Calculated properties

D023 HfAl3 in I4/mmm (+3% biaxial strain in the (110) plane, other dimensions held) was studied in r²SCAN, where its mean distance to the closest neighbouring atom equals 2.810 Å, its minimum first-shell coordination distance d_min of Al equals 2.809 Å and its maximum first-shell bond length around aluminum equals 3.053 Å.

cubic Al1 Mn2 Nb1 in Fm-3m was studied in GGA-PBEsol, where its mean atomic volume equals 13.0 Å3/atom.

orthorhombic Ga6 Hf1 Ho2 V2 in Pmmn was studied in GGA-PBE, where its unit cell dimension a equals 5.570 Å, its unit-cell parameter b equals 9.091 Å and its c equals 7.972 Å.

Within revPBE, tetragonal Hf1 O4 Sn1 in P-4m2 is found to have a calculated smallest valence-to-conduction band gap at the same k-point of 2.196 eV.

orthorhombic Nb1 Si2 Ti1 in Immm (uniaxial strain ∥ [010]: -1.2%) was studied in optB88-vdW, where its electronic density of states near the Fermi level (within about 0.2 eV) equals 0.506 states/eV per atom and its average Fermi velocity equals 5.169 10⁵ m/s.

tetragonal Ge2 W1 in I4/mmm was studied in GGA-PBEsol, where its mean atomic volume equals 14.9 Å3/atom.

Within WC, trigonal Bi2 Ca1 Mg2 in P-3m1 is found to have an effective mass of electrons of 0.04 m₀.

monoclinic Cl4 Cr1 Fe1 in Cm ((001) in-plane biaxial strain of +1.2%) was studied in rev-vdW-DF2, where its unit cell dimension a equals 6.371 Å, its unit-cell parameter b equals 3.500 Å, its c equals 11.50 Å, its density equals 3.236 g/cm3, its mean distance to the closest neighbouring atom equals 2.425 Å and its minimum first-shell coordination distance d_min of Fe equals 2.462 Å.

Within r²SCAN, hexagonal Ru1 Si1 in P63/mmc (at 4.5 GPa) (remark: doubtful) is found to have an average Fermi velocity of 2.408 10⁵ m/s.

A 2D sheet of Sb was studied in GGA-PBEsol, where its lowest zone-center optical phonon frequency (negative if imaginary) equals 164.7 cm-1.

Within r²SCAN, In4B4As3Sb5 in Pmm2 (+0.75% uniaxial strain along [100]) is found to have an electronic density of states near the Fermi level (within about 0.4 eV) of 0.144 states/eV per atom, an E(ε) − E(0) of 0.291 meV atom⁻¹ and an applied uniaxial stress (σ > 0 for tension) of 0.559 GPa.

BaHI in P4/nmm (+3.38% shear strain between [100] and [001]) was studied in GW (G0W0@LDA), where its calculated bandgap equals 3.78 eV.